r2SCAN meta-GGA predicts that a Ga atom (bonded to 4 O; 3.18 Å from the defect) at an O vacancy holding two H (charge +2; as one H on metal and a hydroxyl; the missing O was bonded to 2 Ga and 1 Zn; nearest metals Ga at 1.8 Å, Ga at 1.9 Å, Zn at 3.2 Å, Ga at 3.4 Å and Ga at 3.5 Å) in a-GaZnO (Ga:Zn = 2:1) (remark: such values missed their lab check; a learned potential made the glass) has a quadrupole coupling C_Q of ⁷¹Ga of 22.9 MHz and a field-gradient asymmetry η of 0.26.
r2SCAN meta-GGA gives a Ga atom (bonded to 5 O; 2.70 Å from the defect) at interstitial H (charge +1; as a hydroxyl; nearest metals Ga at 2.3 Å, Ga at 2.5 Å, Ga at 2.5 Å, Ga at 2.7 Å and Ga at 3.2 Å) in a-InGaO (In:Ga = 1:5) (remark: such values missed their lab check; a learned potential made the glass) a quadrupole coupling C_Q of ⁷¹Ga of -14.1 MHz and a field-gradient asymmetry η of 0.49.
LAK on r2SCAN geometries predicts that a Ga atom (bonded to 5 O; 3.66 Å from the defect) at an O vacancy holding two H (charge 0; as two H on metals; the missing O was bonded to 3 Ga; nearest metals Ga at 1.9 Å, Ga at 2.2 Å, Ga at 2.6 Å, Ga at 2.7 Å and Ga at 2.9 Å) in am-Ga2O3 (remark: such values missed their lab check; a learned potential made the glass) has a quadrupole coupling C_Q of ⁷¹Ga of 23.2 MHz.